| formula | space group | case | functional | remark | result |
|---|---|---|---|---|---|
| GaInO3 | R-3, No. 148 | - | PBE | - | harmonic mean of the directional hole effective masses 1.772 m_0 |
| HfZr3O8 | Amm2 | at 10 GPa | PBE | doubtful | harmonic mean of the directional hole effective masses 1.188 m_0 |
| Ga2AlN3 | P3m1 | +3% uniaxial strain along [11-20] | LDA | - | harmonic mean of the directional hole effective masses 0.485 m_0; ΔE vs. the undeformed cell 8.617 meV per atom; uniaxial stress σ (positive in tension) 8.477 GPa |
| Cd2ZnMg3S3Se3 | Cm, No. 8 | +3% uniaxial strain along [010], other dimensions held | PBE | - | harmonic mean of the directional hole effective masses 0.429 m_0; ΔE vs. the undeformed cell 5.230 meV per atom; uniaxial stress σ (positive in tension) 2.340 GPa |